CaPbSO6 in P312 was studied in DFT-PBEsol, where its volume equals 12.3 Å³ per atom. Within HSE06+D3, Ga2TeS in P63mc (+2.4% biaxial strain in the (0001) plane) is found to have a volume of 27.7 Å³ per atom. Within DFT-PBEsol, Sc5AlN6 (scandium aluminum nitride) in No. 47 is found to have a volume of 10.8 Å³ per atom. NiPTe in No. 156 was studied in DFT (LDA), where its volume equals 17.1 Å³ per atom.